Relaxed structures from a DFT study of Cu(CH3N(CH3)CH2C(CH3)O)(dmap) adsorbed on Al/Cu-terminated θ-CuAl2(101)

They can include metastable forms and reference structures, such as a clean host or a free molecule. Learned potentials proposed many of the starting structures, and made any amorphous part.

A slab (Al64C10Cu33H23N2O2), relaxed in rev-vdW-DF2 with the first 40 atoms held:
134
Lattice="14.366 0 0 -5.9777 13.0633 0 0 0 25" pbc="T T F"
Al 4.841 0.175 6
Al 9.481 1.808 6
Al -0.245 3.441 6
Al 4.395 5.074 6
Al 9.035 6.707 6
Al -0.691 8.339 6
Al 3.949 9.972 6
Al 8.589 11.605 6
Cu 0.677 1.055 6.348
Cu 5.317 2.688 6.348
Cu 9.958 4.321 6.348
Cu 0.232 5.954 6.348
Cu 4.872 7.587 6.348
Cu 9.512 9.22 6.348
Cu -0.214 10.852 6.348
Cu 4.426 12.485 6.348
Al 12.49 0.901 6.696
Al 2.764 2.534 6.696
Al 7.404 4.167 6.696
Al -2.322 5.8 6.696
Al 2.318 7.433 6.696
Al 6.958 9.066 6.696
Al -2.768 10.699 6.696
Al 1.872 12.332 6.696
Al 7.045 1.556 7.896
Al 11.685 3.189 7.896
Al 1.959 4.822 7.896
Al 6.599 6.455 7.896
Al -3.127 8.088 7.896
Al 1.513 9.721 7.896
Al 6.153 11.353 7.896
Al -3.573 12.986 7.896
Cu 4.492 1.402 8.244
Cu 9.132 3.035 8.244
Cu -0.594 4.668 8.244
Cu 4.046 6.301 8.244
Cu 8.686 7.934 8.244
Cu -1.04 9.567 8.244
Cu 3.6 11.2 8.244
Cu 8.24 12.833 8.244
Al 10.028 0.635 8.594
Al 0.258 2.295 8.587
Al 4.95 3.901 8.591
Al 9.584 5.549 8.6
Al -0.121 7.182 8.569
Al 4.51 8.804 8.609
Al 9.148 10.442 8.585
Al -0.586 12.085 8.579
Al 2.717 2.475 9.745
Al -2.33 5.795 9.733
Al 6.957 9.042 9.72
Al -2.79 10.67 9.74
Al 12.456 0.87 9.776
Al 7.39 4.084 9.775
Al 2.294 7.378 9.757
Al 1.858 12.252 9.764
Cu 3.621 0.092 10.145
Cu 8.261 1.714 10.148
Cu 3.184 4.98 10.136
Cu -1.892 8.281 10.125
Cu 2.759 9.874 10.146
Cu 7.38 11.546 10.117
Cu -1.533 3.423 10.239
Cu 7.838 6.6 10.206
Al 5.715 1.46 10.469
Al 0.602 4.801 10.527
Al 5.281 6.39 10.549
Al 9.898 8.04 10.525
Al 0.21 9.683 10.495
Al 4.838 11.323 10.457
Al -4.9 12.947 10.502
Al 10.231 3.299 10.624
Al 9.942 0.557 11.594
Al 0.237 2.203 11.563
Al 4.805 3.74 11.627
Al -0.163 7.144 11.607
Al 9.065 10.397 11.632
Al 4.454 8.756 11.682
Al -0.686 11.967 11.671
Cu 7.414 0.257 12.024
Cu 12.031 1.903 12.033
Cu 2.303 3.612 12.033
Cu 6.883 5.054 11.999
Al 9.492 5.654 11.979
Cu -2.678 6.975 11.997
Cu 1.927 8.505 12.047
Cu 6.519 10.186 11.984
Cu -3.206 11.799 12.043
Al 2.767 1.232 12.345
Al 2.384 6.123 12.307
Al 7.069 7.868 12.258
Al -2.667 9.445 12.3
Al 6.499 12.603 12.338
Al 7.239 2.664 12.405
Al 11.989 4.581 12.405
Al 1.878 10.969 12.367
O 8.42 5.708 13.449
O 11.911 3.315 13.676
H 9.375 8.427 13.773
C 7.814 6.921 13.95
H -0.173 4.6 14.001
Cu 11.458 6.313 14.245
H 5.855 6.031 14.291
C 8.842 7.869 14.564
H 0.304 6.173 14.669
H 11.653 0.906 14.821
H -0.908 2.597 14.829
C -0.107 5.187 14.926
C 6.642 6.55 14.864
C 12.408 2.932 14.952
H 8.278 8.62 15.155
H 6.187 7.457 15.294
H -3.383 9.156 15.263
N 9.945 7.318 15.424
C 11.579 1.772 15.493
H 10.52 2.067 15.558
H 0.592 4.676 15.617
N -1.431 5.365 15.554
H 6.93 5.876 15.688
C 12.368 4.064 15.982
H 9.011 5.52 16.008
C -3.781 8.497 16.048
H 11.325 4.24 16.291
H -0.885 7.201 16.45
H 11.931 1.466 16.489
C 9.405 6.432 16.471
H 9.848 9.068 16.647
H -2.959 8.189 16.702
C -1.222 6.2 16.752
H -1.439 3.698 16.87
H 8.599 6.934 17.041
H 10.202 6.164 17.176
H -2.152 6.283 17.326
H -0.452 5.75 17.409

A slab (Al64C10Cu33H23N2O2), relaxed in rev-vdW-DF2 with the first 40 atoms held:
134
Lattice="14.366 0 0 -5.9777 13.0633 0 0 0 25" pbc="T T F"
Al 4.841 0.175 6
Al 9.481 1.808 6
Al -0.245 3.441 6
Al 4.395 5.074 6
Al 9.035 6.707 6
Al -0.691 8.339 6
Al 3.949 9.972 6
Al 8.589 11.605 6
Cu 0.677 1.055 6.348
Cu 5.317 2.688 6.348
Cu 9.958 4.321 6.348
Cu 0.232 5.954 6.348
Cu 4.872 7.587 6.348
Cu 9.512 9.22 6.348
Cu -0.214 10.852 6.348
Cu 4.426 12.485 6.348
Al 12.49 0.901 6.696
Al 2.764 2.534 6.696
Al 7.404 4.167 6.696
Al -2.322 5.8 6.696
Al 2.318 7.433 6.696
Al 6.958 9.066 6.696
Al -2.768 10.699 6.696
Al 1.872 12.332 6.696
Al 7.045 1.556 7.896
Al 11.685 3.189 7.896
Al 1.959 4.822 7.896
Al 6.599 6.455 7.896
Al -3.127 8.088 7.896
Al 1.513 9.721 7.896
Al 6.153 11.353 7.896
Al -3.573 12.986 7.896
Cu 4.492 1.402 8.244
Cu 9.132 3.035 8.244
Cu -0.594 4.668 8.244
Cu 4.046 6.301 8.244
Cu 8.686 7.934 8.244
Cu -1.04 9.567 8.244
Cu 3.6 11.2 8.244
Cu 8.24 12.833 8.244
Al 10.024 0.652 8.594
Al 0.311 2.274 8.584
Al 4.946 3.903 8.61
Al 9.587 5.549 8.579
Al -0.156 7.191 8.581
Al 4.482 8.803 8.59
Al 9.131 10.461 8.574
Al -0.563 12.072 8.591
Al 7.384 4.155 9.707
Al -2.36 5.771 9.723
Al 6.95 9.03 9.692
Al -2.797 10.651 9.738
Al 12.457 0.874 9.755
Al 2.737 2.475 9.765
Al 2.294 7.354 9.762
Al 1.868 12.261 9.774
Cu 3.662 0.1 10.135
Cu 3.2 4.976 10.148
Cu 7.832 6.658 10.124
Cu 2.717 9.872 10.132
Cu 8.295 1.717 10.199
Cu -1.45 3.347 10.158
Cu -1.951 8.27 10.151
Cu 7.36 11.557 10.2
Al 0.646 4.778 10.503
Al 5.275 6.437 10.473
Al 0.167 9.62 10.472
Al -4.872 12.944 10.474
Al 5.762 1.528 10.563
Al 10.379 3.112 10.553
Al 9.81 8.194 10.576
Al 4.7 11.485 10.654
Al 0.304 2.227 11.636
Al 9.526 5.498 11.611
Al -0.668 11.94 11.601
Al 4.942 3.857 11.687
Al -0.273 7.068 11.675
Al 4.327 8.697 11.65
Al 10.005 0.688 11.938
Cu 6.364 10.058 11.856
Al 8.977 10.57 11.943
Cu 7.382 0.184 12.009
Cu 2.39 3.606 12.044
Cu 6.964 5.321 11.989
Cu -2.811 6.933 12.028
Cu 1.836 8.421 12.028
Cu -3.151 11.799 12.01
Cu 12.172 2.034 12.128
Al 7.755 3.078 12.246
Al -2.111 4.615 12.249
Al 2.833 1.223 12.343
Al 6.944 7.756 12.334
Al -2.813 9.423 12.344
Al 2.326 6.077 12.362
Al 1.73 10.838 12.366
Al 7.043 12.804 12.359
O 8.947 0.823 13.437
O 8.114 11.63 13.367
H 10.197 3.303 13.704
C 8.432 2.089 13.932
Cu 11.532 0.649 14.124
H 6.386 1.416 14.268
H 6.258 10.379 14.319
C 9.557 2.933 14.523
H 4.106 11.05 14.466
C 7.242 1.801 14.849
H 12.126 3.481 14.846
C 8.042 11.471 14.806
H 8.996 9.521 14.888
H 9.112 3.827 15.012
H -4.241 10.901 14.974
C 6.645 10.962 15.173
H 8.201 12.478 15.235
C 9.137 10.538 15.29
H 6.906 2.72 15.355
N 10.502 2.272 15.475
C 4.313 11.437 15.474
N 5.669 12.032 15.5
H 7.468 1.036 15.611
H 3.563 12.202 15.706
C 11.596 3.222 15.773
H 6.7 10.269 16.037
H 11.206 4.152 16.233
H 4.235 10.605 16.201
H 9.117 10.476 16.389
H 12.311 2.754 16.465
H 9.158 1.114 16.662
C 9.794 2.002 16.741
C 5.977 12.5 16.866
H 6.95 13.01 16.885
H 9.155 2.864 17.015
H 11.185 0.13 17.202
H 10.516 1.861 17.555
H 6.011 11.643 17.566

A slab (Al64C10Cu33H23N2O2), relaxed in rev-vdW-DF2 with the first 40 atoms held:
134
Lattice="14.366 0 0 -5.9777 13.0633 0 0 0 25" pbc="T T F"
Al 4.841 0.175 6
Al 9.481 1.808 6
Al -0.245 3.441 6
Al 4.395 5.074 6
Al 9.035 6.707 6
Al -0.691 8.339 6
Al 3.949 9.972 6
Al 8.589 11.605 6
Cu 0.677 1.055 6.348
Cu 5.317 2.688 6.348
Cu 9.958 4.321 6.348
Cu 0.232 5.954 6.348
Cu 4.872 7.587 6.348
Cu 9.512 9.22 6.348
Cu -0.214 10.852 6.348
Cu 4.426 12.485 6.348
Al 12.49 0.901 6.696
Al 2.764 2.534 6.696
Al 7.404 4.167 6.696
Al -2.322 5.8 6.696
Al 2.318 7.433 6.696
Al 6.958 9.066 6.696
Al -2.768 10.699 6.696
Al 1.872 12.332 6.696
Al 7.045 1.556 7.896
Al 11.685 3.189 7.896
Al 1.959 4.822 7.896
Al 6.599 6.455 7.896
Al -3.127 8.088 7.896
Al 1.513 9.721 7.896
Al 6.153 11.353 7.896
Al -3.573 12.986 7.896
Cu 4.492 1.402 8.244
Cu 9.132 3.035 8.244
Cu -0.594 4.668 8.244
Cu 4.046 6.301 8.244
Cu 8.686 7.934 8.244
Cu -1.04 9.567 8.244
Cu 3.6 11.2 8.244
Cu 8.24 12.833 8.244
Al 10.01 0.638 8.595
Al 0.272 2.29 8.593
Al 4.937 3.899 8.586
Al 9.579 5.546 8.61
Al -0.129 7.19 8.559
Al 4.514 8.807 8.611
Al 9.159 10.444 8.595
Al -0.599 12.08 8.582
Al 12.46 0.855 9.724
Al 7.388 4.087 9.738
Al -2.33 5.796 9.717
Al 2.294 7.38 9.747
Al 6.962 9.039 9.736
Al 2.726 2.466 9.762
Al -2.778 10.654 9.796
Al 1.846 12.259 9.765
Cu 8.252 1.715 10.145
Cu 3.177 4.974 10.138
Cu -1.905 8.308 10.123
Cu 2.746 9.882 10.141
Cu 7.37 11.552 10.125
Cu 3.613 0.083 10.158
Cu -1.527 3.409 10.219
Cu 7.839 6.607 10.22
Al 5.711 1.465 10.481
Al 0.615 4.771 10.52
Al 5.25 6.406 10.528
Al 9.899 8.055 10.495
Al 0.192 9.701 10.505
Al 4.817 11.35 10.469
Al -4.898 12.94 10.509
Al 10.192 3.307 10.667
Al -0.168 7.133 11.523
Al 9.913 0.575 11.644
Al 0.202 2.189 11.614
Al 4.791 3.737 11.639
Al 9.043 10.4 11.621
Al 4.417 8.774 11.686
Al -0.691 11.979 11.686
Cu 6.873 5.071 11.94
Cu -2.671 6.927 11.938
Cu 7.403 0.276 12.032
Cu 12.001 1.925 11.955
Cu 2.291 3.597 12.045
Cu 1.904 8.503 12.031
Cu 6.494 10.195 11.978
Al 9.469 5.727 12.052
Cu -3.195 11.742 12.07
Al 2.377 6.119 12.303
Al 6.951 7.824 12.268
Al 2.734 1.203 12.361
Al 7.287 2.712 12.386
Al 11.997 4.586 12.364
Al 1.869 10.978 12.365
Al 6.475 12.636 12.356
Al -2.86 9.312 12.476
O 8.608 5.947 13.603
H 8.9 8.883 13.895
O 12.023 4.089 14.025
H -0.109 5.941 14.023
C 7.752 7.021 14.011
H 6.014 5.742 14.314
Cu -2.996 7.385 14.254
H 0.101 7.593 14.644
H -0.401 3.95 14.737
C 8.517 8.183 14.66
C 6.626 6.46 14.887
C -0.101 6.552 14.934
H 12.808 1.794 15.08
C -1.449 3.949 15.101
H 5.955 7.265 15.226
H 7.781 8.758 15.261
H -4.112 9.935 15.441
N 9.711 7.89 15.515
H 0.723 6.198 15.589
N -1.399 6.472 15.618
C 12.667 2.613 15.8
H 7.004 5.919 15.771
H 9.22 5.901 16.008
C -1.632 5.087 16.113
H 11.631 2.567 16.17
C 10.047 9.161 16.194
H 11.709 5.038 16.511
C 9.398 6.855 16.518
H -1.203 8.405 16.452
H -1.006 2.463 16.641
C -1.316 7.365 16.789
H -3.432 9.035 16.825
H 9.203 9.498 16.827
H -0.928 4.896 16.951
H 8.504 7.135 17.108
H 10.241 6.745 17.211
H -0.445 7.102 17.421
H -2.219 7.277 17.405

A slab (Al64C10Cu33H23N2O2), relaxed in rev-vdW-DF2 with the first 40 atoms held:
134
Lattice="14.366 0 0 -5.9777 13.0633 0 0 0 25" pbc="T T F"
Al 4.841 0.175 6
Al 9.481 1.808 6
Al -0.245 3.441 6
Al 4.395 5.074 6
Al 9.035 6.707 6
Al -0.691 8.339 6
Al 3.949 9.972 6
Al 8.589 11.605 6
Cu 0.677 1.055 6.348
Cu 5.317 2.688 6.348
Cu 9.958 4.321 6.348
Cu 0.232 5.954 6.348
Cu 4.872 7.587 6.348
Cu 9.512 9.22 6.348
Cu -0.214 10.852 6.348
Cu 4.426 12.485 6.348
Al 12.49 0.901 6.696
Al 2.764 2.534 6.696
Al 7.404 4.167 6.696
Al -2.322 5.8 6.696
Al 2.318 7.433 6.696
Al 6.958 9.066 6.696
Al -2.768 10.699 6.696
Al 1.872 12.332 6.696
Al 7.045 1.556 7.896
Al 11.685 3.189 7.896
Al 1.959 4.822 7.896
Al 6.599 6.455 7.896
Al -3.127 8.088 7.896
Al 1.513 9.721 7.896
Al 6.153 11.353 7.896
Al -3.573 12.986 7.896
Cu 4.492 1.402 8.244
Cu 9.132 3.035 8.244
Cu -0.594 4.668 8.244
Cu 4.046 6.301 8.244
Cu 8.686 7.934 8.244
Cu -1.04 9.567 8.244
Cu 3.6 11.2 8.244
Cu 8.24 12.833 8.244
Al 10.022 0.649 8.602
Al 0.302 2.273 8.594
Al 4.943 3.899 8.609
Al 9.576 5.541 8.584
Al -0.137 7.179 8.59
Al 4.478 8.814 8.58
Al 9.146 10.432 8.586
Al -0.602 12.082 8.569
Al 7.377 4.123 9.731
Al -2.349 5.795 9.741
Al 6.93 8.982 9.706
Al 1.834 12.283 9.696
Al 12.44 0.873 9.767
Al 2.741 2.489 9.763
Al 2.305 7.375 9.78
Al -2.798 10.658 9.757
Cu 3.615 0.106 10.136
Cu -1.452 3.401 10.143
Cu 7.83 6.625 10.134
Cu -1.911 8.277 10.147
Cu 7.377 11.502 10.117
Cu 3.186 4.984 10.156
Cu 2.744 9.911 10.161
Cu 8.348 1.732 10.261
Al 5.724 1.562 10.506
Al 10.349 3.253 10.468
Al 0.64 4.826 10.51
Al 5.284 6.393 10.504
Al 9.882 8.093 10.522
Al 0.211 9.639 10.508
Al 4.834 11.383 10.539
Al -4.87 12.959 10.455
Al -0.699 11.952 11.533
Al 0.265 2.234 11.612
Al 4.447 8.721 11.594
Al 4.931 3.842 11.685
Al 9.491 5.536 11.729
Al -0.228 7.114 11.677
Al 9.08 10.408 11.695
Cu 7.317 0.287 11.929
Al 9.855 0.396 11.89
Cu 6.583 10.058 11.93
Cu 12.092 2.163 11.995
Cu 2.358 3.616 12.045
Cu 6.987 5.243 12.015
Cu -2.783 6.955 12.04
Cu 1.915 8.501 12.046
Cu -3.198 11.806 12.045
Al 7.186 12.751 12.225
Al 2.782 1.23 12.349
Al 12.144 4.633 12.307
Al 1.892 11 12.335
Al 7.901 3.023 12.364
Al 2.326 6.114 12.364
Al 6.966 7.705 12.356
Al -2.735 9.433 12.354
O 10.984 0.969 13.236
H 5.029 11.235 13.592
C 11.961 0.088 13.887
H 5.603 1.259 13.977
O 8.089 2.289 13.971
Cu 2.378 12.743 14.049
H 13.41 1.635 14.394
C 5.309 11.898 14.43
H -0.876 12.68 14.443
C 5.486 0.572 14.825
H 3.556 10.011 14.754
C 12.751 0.912 14.902
H 6.43 3.165 14.867
H 6.065 11.348 15.031
C 7.429 2.766 15.141
H 8.28 4.756 15.125
N 4.054 12.017 15.248
N 6.782 0.349 15.494
H 13.391 0.256 15.513
H 4.746 0.992 15.537
H 12.103 1.503 15.569
C 3.7 10.633 15.649
C 8.229 3.887 15.796
H 9.256 3.546 16.002
C 7.245 1.605 16.124
H 0.317 11.438 16.063
H 10.365 0.807 16.216
H 2.768 10.633 16.226
H 4.507 10.19 16.265
C 0.586 12.393 16.536
C 4.304 12.808 16.468
H 8.202 1.398 16.623
H 7.761 4.208 16.741
H 6.52 1.921 16.904
H 5.234 12.477 16.968
H 1.495 12.256 17.134
H -0.233 12.694 17.218
H 3.474 12.671 17.171
